Computed values

F5Fe2LiO (C2)
functional: PBE+U
lead of the best altermagnetic order over the best other: 34.2 meV per magnetic atom
mean altermagnetic splitting: 0.038 eV
largest altermagnetic splitting: 0.23 eV

cobalt titanium trioxide (R3c)
functional: r²SCAN+U
lead of the best altermagnetic order over the best other: 3.7 meV per magnetic atom

NaFe2OF5 (Imm2)
functional: PBE+U
lead of the best altermagnetic order over the best other: 50.4 meV per magnetic atom
mean altermagnetic splitting: 0.053 eV
largest altermagnetic splitting: 0.31 eV

CFeSc (P42/mmc)
functional: DFT-PBE
lead of the best altermagnetic order over the best other: 3.0 meV per magnetic atom
mean altermagnetic splitting: 0.187 eV
largest altermagnetic splitting: 0.99 eV
spin polarisation of a current along its best direction: 18 %

MnFeO3 (C2)
functional: PBE+U
lead of the best altermagnetic order over the best other: 25.5 meV per magnetic atom
mean altermagnetic splitting: 0.067 eV
largest altermagnetic splitting: 0.33 eV

FeGa2 (I-42d)
functional: DFT-r2SCAN
lead of the best altermagnetic order over the best other: 153.9 meV per magnetic atom
mean altermagnetic splitting: 0.037 eV
largest altermagnetic splitting: 0.23 eV

FMnNiO4P (C2/c)
functional: PBE+U
lead of the best altermagnetic order over the best other: 6.7 meV per magnetic atom
mean altermagnetic splitting: 0.028 eV
largest altermagnetic splitting: 0.17 eV

TiRuO4 (I41md)
functional: DFT-r2SCAN
lead of the best altermagnetic order over the best other: 63.0 meV per magnetic atom
mean altermagnetic splitting: 0.215 eV
largest altermagnetic splitting: 0.66 eV
spin polarisation of a current along its best direction: 16 %